Computed values

Calculations on CuPt-type In<sub>0.5</sub>Ga<sub>0.5</sub>P with HSE06@PBE yield a theoretical electronic band gap of 1.5 eV. When In0.5Ga0.5P (R3m) is measured, the band gap is 1.8 eV (CuPt-ordered, 298 K, spontaneously ordered sample, approximate value).

Calculations on BaCs<sub>4</sub>Br<sub>6</sub> in R-3c, rhombohedral (+3.6% uniaxial strain along [11-20], other dimensions held) with HSE06@PBE yield a theoretical electronic band gap of 5.3 eV.